First-principles data

When orthorhombic SnGe₂Si₂ in Imm2, no. 44 (uniaxial [100] strain of +4.5%) is calculated with DFT (r2SCAN), the longest distance from Si to its first shell of neighbours is 2.599 Å and the mean transverse strain is -0.964 %.
We ran DFT (r2SCAN) on HfZr2NiSi4 in Pm (-1.5% biaxial strain in the (010) plane) and found that its longest distance from Si to its first shell of neighbours is 3.166 Å and its strain normal to the (010) plane is 1.319 %.
When monoclinic Sn₂Si₄GeC in Pm, no. 6 (at a pressure of 1.5 GPa) is calculated with DFT (r2SCAN), the longest distance from Si to its first shell of neighbours is 2.617 Å and the change in volume is -1.727 %.
We ran DFT (r2SCAN) on monoclinic titanium platinum silicide Ti₃PtSi₄ in Pm, no. 6 (uniaxial [001] strain of +1.5%) and found that its longest distance from Si to its first shell of neighbours is 2.913 Å and its mean transverse strain is -0.447 %.